With r²SCAN+rVV10, we obtain for the reaction Sb(CH3)3(g) → Sb(CH3)2* + CH3* (dissociative adsorption; the two halves go to facing atoms of two dimer rows) at whichever two nearby dimer atoms give the lowest path (bare Ge and bare Ge) on 2×1-reconstructed clean Ge(001) (surface supercell of 2.56 nm²) a new Sb-Ge bond length in the product of 2.64 Å and a new C-Ge bond length in the product of 1.97 Å.